First-principles data

amorphous SiO2 with 4.1 OH per 100 Å² of surface, reaction O-H* + Hf(OtBu)4 → O-Hf(OtBu)3* + tBuOH (Hf(OtBu)4 = tetrakis(tert-butoxo)hafnium) at a full inhibitor layer of (dimethylamino)trimethylsilane (bound by SiMe3(NMe2) + H* → SiC3H9* + C2H7N; 2.8 per nm²), less one molecule per cell,, 1.45 nm² supercell by r2SCAN+rVV10 (remark: not checked against measurements; one patch of a glass that a learned potential made; the slab has a lower form) → ΔE‡ relative to the separated reactants -0.31 eV, energy barrier with respect to the adsorbed state 0.65 eV, reaction energy from the separated reactants to the adsorbed products -1.01 eV, E(separated products) − E(separated reactants) -0.38 eV